First-principles data

formula, space group, method, compression modulus [GPa]
Mg₂LaPd, Cmcm, PBEsol, 58
ZnSiSbAs, I2₁2₁2₁, HSE06, 64
Ni3GaTe2, P63/mmc, rVV10, 55
ordered Ba₀.₇₅Ca₀.₂₅O, Pm-3m, LDA, 91
HfZr₂Fe, Cmc2₁, SevenNet-0 (machine-learned potential), 95
ordered TiRhAs₀.₂₅P₀.₇₅, P-43m, PBEsol, 185
BaAl₂Se₄, Cccm, PET-MAD-S 1.6 (machine-learned potential), 30
LiUFe₄P₄, Cmmm, SevenNet-0 (machine-learned potential), 166